First-principles data

DD-PBE0 on HSE06 geometries gives tin-site scandium (ScSn) in tetragonal rutile SnO₂ (charge 0, spin 1/2, about Cs symmetry, nucleus: Sn with 6 O at 2.00 to 2.16 Å, 2.16 Å from the atom with the most spin) (remark: the isotropic part lacks core polarization) an isotropic ¹¹⁹Sn hyperfine coupling a of 117 MHz and an axial ¹¹⁹Sn hyperfine coupling b (A∥ = a + 2b) of 4.73 MHz. HSE06 gives the vacancy-tin pair (VGa–SnGa) in zinc blende GaAs (charge 0, spin 1, about Cs symmetry, nucleus: Sn with 4 As at 2.58 to 2.61 Å, part of the defect, 5.93 Å from the atom with the most spin) (remark: probably depends on the cell's size; the isotropic part lacks core polarization) an isotropic ¹¹⁹Sn hyperfine coupling a of -21.7 MHz and an axial ¹¹⁹Sn hyperfine coupling b (A∥ = a + 2b) of -5.53 MHz.